At the r2SCAN level, a (010)-oriented surface of titanium molybdenum nitride Ti3MoN2 (space group Imm2, No. 44) (4.1 Å thick film) shows a DOS near EF (about ±0.2 eV) of 0.887 states/eV per atom.
According to PBE+D3, the C3 Ge1 Si3 Sn1(11-20) surface (space group P3m1, No. 156) (6.7 Å thick film) (remark: doubtful: it includes the strain energy of another functional's geometry) has a surface energy σ of 1.21 J/m².